- Ba$_2$CeBiO$_6$ [C2/m]: r2SCAN+U magnetization M 0.00 Bohr magnetons per atom
- BiSc$_2$Se$_3$I$_3$ [Pmmn]: r2SCAN+D4 formation energy from the elements -1.30 eV per atom